DFT results

1. hydroxylated wz-ZnO(0001) (5.6 μ-OH nm⁻²), C atom (bonded to 2 H and C, and to O of the surface) of intact adsorbed C2H4, θ = 0.92 nm⁻²: PBEsol ΔSCF on r2SCAN+rVV10 geometries (remark: the slab has an unscreened polarization field; the slab's own field lowers the top's lines by roughly 0.2 eV against the substrate's; a bond of the surface opens) binding energy Eb of the carbon 1s level with respect to the vacuum level of the surface without adsorbates (calibrated to one measured line) 289.45 eV
2. amorphous Al2O3 with 7.2 F per nm², C atom (bonded to O and 2 C; one of 2 alike) of intact adsorbed hexafluoroacetylacetone (enol), coverage 0.90 per nm²: r2SCAN ΔSCF on r2SCAN+rVV10 geometries (remark: its lab check passed, but had no case like this; one small patch, and a learned potential made the glass; the surface is metastable, as it has a lower form; less sure, as electrons probably drifted into a level that the hole pulls down) binding energy Eb of the carbon 1s level with respect to the vacuum level of the surface without adsorbates (calibrated to one measured line) 294.50 eV
3. bare Si0.5Ge0.5(100) slab with surface dimers buckled in a p(2 × 2) pattern, C atom (bonded to H, 2 C and O) of intact adsorbed iPrOH, θ = 0.82 nm⁻²: PBEsol ΔSCF on r2SCAN+rVV10 geometries (remark: one random arrangement of the alloy; less sure, as electrons probably drifted into a level that the hole pulls down) binding energy Eb of the carbon 1s level with respect to the vacuum level of the surface without adsorbates (calibrated to one measured line) 292.02 eV
4. amorphous HfO2 with 6.7 OH per nm², C atom (bonded to 3 H and Si; one of 2 alike) of intact adsorbed SiMe2Cl2, coverage 0.84 per nm²: r2SCAN ΔSCF on r2SCAN+rVV10 geometries (remark: its lab check passed, but had no case like this; one small patch, and a learned potential made the glass; at best metastable, as a reacted form is lower; a bond of the surface opens) binding energy Eb of the carbon 1s level with respect to the vacuum level of the surface without adsorbates (calibrated to one measured line) 288.95 eV
5. bare Al(111), C atom (in C2H5; bonded to 2 H and C, and to Al of the surface) of reacted GaEt3 (split into C4H10Ga (on Al) and C2H5 (on Al)), coverage 0.91 per nm²: RPBE ΔSCF on r2SCAN+rVV10 geometries (remark: its lab check passed, but had no case like this; other products may be lower) C 1s core-level binding energy relative to EF (calibrated against one experimental peak) 283.22 eV
6. (101) face of alpha-cristobalite (SiO2) bearing 4.9 OCH3 groups per square nanometer, C atom (in C3H9Si; bonded to 3 H and Si; one of 3 alike) of reacted SiMe3(NMe2) (split into C3H9Si (on O) and C3H9N (with CH3 from the slab, with no bond to the surface)), θ = 0.61 nm⁻²: r2SCAN ΔSCF on r2SCAN+rVV10 geometries (remark: its lab check passed, but had no case like this; other products may be lower) binding energy Eb of the carbon 1s level with respect to the vacuum level of the surface without adsorbates (calibrated to one measured line) 288.68 eV
7. bare (110) face of GaAs, C atom (bonded to 3 H and N; C-N 1.45 Å; one of 6 alike) of intact adsorbed Sn(NMe2)4, θ = 0.74 nm⁻²: PBEsol ΔSCF on r2SCAN+rVV10 geometries (remark: its lab check passed, but had no case like this; partly dissociated, with a bond stretched by over 18%) binding energy Eb of the carbon 1s level with respect to the vacuum level of the surface without adsorbates (calibrated to one measured line) 290.76 eV
8. C-type (bixbyite) Y2O3(111) without adsorbates, C atom (in C5H7O2; bonded to O and 2 C; one of 2 alike) of reacted acetylacetone (enol) (split into C5H7O2 (on Y) and H (on O)), θ = 0.52 nm⁻²: HSE06 ΔSCF on r2SCAN+rVV10 geometries (remark: its lab check passed, but had no case like this; other products may be lower; less sure, as electrons probably drifted into a level that the hole pulls down) binding energy Eb of the carbon 1s level with respect to the vacuum level of the surface without adsorbates (calibrated to one measured line) 292.24 eV
9. clean β-Ga2O3(010) surface, C atom (in C2H5Zn; bonded to 3 H and C) of reacted ZnEt2 (split into C2H5Zn (on Ga and O) and C2H5 (on Ga)), θ = 0.73 nm⁻²: HSE06 ΔSCF on r2SCAN+rVV10 geometries (remark: its lab check passed, but had no case like this; the surface is metastable, as it has a lower form; other products may be lower) binding energy Eb of the carbon 1s level with respect to the vacuum level of the surface without adsorbates (calibrated to one measured line) 290.61 eV
10. fluorinated bixbyite In2O3(111), with 3.4 bridging F per nm², C atom (in C5HF6O2; bonded to 3 F and C; one of 2 alike) of reacted hexafluoroacetylacetone (enol) (split into C5HF6O2 (on In) and H (on O)), coverage 0.56 per nm²: PBEsol ΔSCF on r2SCAN+rVV10 geometries (remark: its lab check passed, but had no case like this; other products may be lower) binding energy Eb of the carbon 1s level with respect to the vacuum level of the surface without adsorbates (calibrated to one measured line) 297.61 eV
11. clean m-ZrO2(-111), C atom (bonded to 2 C and F, and to Zr of the surface) of intact adsorbed hexafluorobutadiene, θ = 0.75 nm⁻²: HSE06 ΔSCF on r2SCAN+rVV10 geometries (remark: its lab check passed, but had no case like this; at best metastable, as a reacted form is lower) binding energy Eb of the carbon 1s level with respect to the vacuum level of the surface without adsorbates (calibrated to one measured line) 291.24 eV
12. clean (110) surface of molybdenum, C atom (bonded to H and 2 C, and to Mo of the surface; one of 2 alike) of intact adsorbed Ru(EtCp)2, θ = 0.89 nm⁻²: PBEsol ΔSCF on r2SCAN+rVV10 geometries (remark: its lab check passed, but had no case like this; partly dissociated, with a bond stretched by over 18%) C 1s core-level binding energy relative to EF (calibrated against one experimental peak) 283.87 eV